| compound | space group | case | method | remark | result |
|---|---|---|---|---|---|
| Sc3As2 | Pnma | neutral Sc vacancy (site 1 of 3), 40-atom cell | DFT (PBEsol) | - | density of states within about 0.4 eV of the Fermi level 0.833 states/eV per atom |
| Hf1 Ni2 Si2 | I4/mmm | - | rev-vdW-DF2 | - | density of states within about 0.4 eV of the Fermi level 0.554 states/eV per atom |
| Ga1 Ru2 Sc4 Sn1 | R$\bar{3}$m | neutral $\mathrm{V_{Sc}}$ defect (next to 1 Ga, 4 Ru, 6 Sc and 3 Sn), simulation box of 32 atoms | HSE06 hybrid DFT | - | density of states within about 0.4 eV of the Fermi level 0.432 states/eV per atom |
| Ti2PtGe2 | P4/mbm | - | GAM | - | density of states within about 0.4 eV of the Fermi level 0.708 states/eV per atom |
| Au1 Bi2 Mg6 | P$\bar{6}$2m | neutral $\mathrm{Au_{Bi}}$ defect, simulation box of 27 atoms | DFT-LDA | - | density of states within about 0.4 eV of the Fermi level 0.326 states/eV per atom |
| Ag6 Ca1 In6 | C2/m | - | r2SCAN meta-GGA | - | density of states within about 0.4 eV of the Fermi level 0.314 states/eV per atom |
| L12 TiPd$_{3}$ | - | vanadium incorporated on the Ti sublattice, on 1 of 8 sublattice sites | r2SCAN+D3(BJ) | doubtful | density of states within about 0.4 eV of the Fermi level 0.315 states/eV per atom; net spin moment of the cell 2.024 μB |
| Mo1 Se8 Ta2 W1 | P1 | - | DFT-LDA | - | density of states within about 0.4 eV of the Fermi level 0.522 states/eV per atom |
| Ti6PtSn | Pm-3 | Au substituting for Pt, 1 in 4 | rev-vdW-DF2 | - | density of states within about 0.4 eV of the Fermi level 1.189 states/eV per atom |
| Ag1 O4 Ru1 | C2/c | - | HSE06 hybrid DFT | - | density of states within about 0.4 eV of the Fermi level 0.255 states/eV per atom |
| Cu2 O4 Sc1 | C2/c | $\mathrm{Zr_{Sc}}$ defect, on 1 of 4 sublattice sites | DFT-LDA | doubtful: the cells may differ in a second way, such as a distortion that only some of them made, so their differences needn't come from the stated change | density of states within about 0.4 eV of the Fermi level 0.527 states/eV per atom |
| YPd5Ga | P4/mmm | Cd substituting for Ga, 1 in 4 | HSE06 hybrid DFT | - | density of states within about 0.4 eV of the Fermi level 0.264 states/eV per atom |
| O8 Ru1 Ta1 Ti1 V1 | Imm2 | - | DFT-LDA | - | density of states within about 0.4 eV of the Fermi level 0.402 states/eV per atom; spin polarisation near the Fermi level 20.15 %; largest spin moment on one atom 0.310 μB |
| eta-Fe$_{5}$Si$_{3}$ | - | $\mathrm{Ir_{Fe}}$ defect (8-fold site), on 1 of 20 sublattice sites | HSE06 hybrid DFT | - | density of states within about 0.4 eV of the Fermi level 0.251 states/eV per atom; spin polarisation near the Fermi level -29.12 %; net spin moment of the cell 39.38 μB; largest spin moment on one atom 2.597 μB |
| In4AsSb3 | P3m1 | - | HSE12s | - | density of states within about 0.4 eV of the Fermi level 0.039 states/eV per atom |
| Cu1 Ni1 Ti4 | P4/mmm | - | DFT-LDA | - | density of states within about 0.4 eV of the Fermi level 0.800 states/eV per atom |
| Ti4AuInC2 | P-6m2 | - | rev-vdW-DF2 | - | density of states within about 0.4 eV of the Fermi level 0.618 states/eV per atom |
| Mg4 Ni5 Sn6 | Cm | - | r2SCAN+rVV10 | - | density of states within about 0.4 eV of the Fermi level 0.449 states/eV per atom |
| Pb1 Pd2 Sc2 | P4/mbm | $\mathrm{Zn_{Pb}}$ defect, on 1 of 6 sublattice sites | HSE12s | - | density of states within about 0.4 eV of the Fermi level 0.460 states/eV per atom |
| Al2 Ca2 Mg1 Tl4 | C2/m | - | r2SCAN+rVV10 | - | density of states within about 0.4 eV of the Fermi level 0.380 states/eV per atom |
| Ni7 Pd1 Sb4 Zr4 | Pm | middle pair | r2SCAN meta-GGA | - | density of states within about 0.4 eV of the Fermi level 0.579 states/eV per atom; interaction energy of the pair (negative for attraction) -0.035 eV |
| δ-hafnium(III) nitride | - | - | SCAN+rVV10 | - | density of states within about 0.4 eV of the Fermi level 0.276 states/eV per atom |
| Cs2ZnCl3F2 | Amm2 | - | DFT (PBEsol) | - | density of states within about 0.4 eV of the Fermi level 1.027 states/eV per atom |
| Heusler TiCo$_{2}$Al | Fm$\bar{3}$m | $\mathrm{Nb_{Al}}$ defect, 25% Nb substitution | SOGGA | - | density of states within about 0.4 eV of the Fermi level 0.858 states/eV per atom; spin polarisation near the Fermi level 20.45 %; net spin moment of the cell 4.955 μB; largest spin moment on one atom 0.660 μB |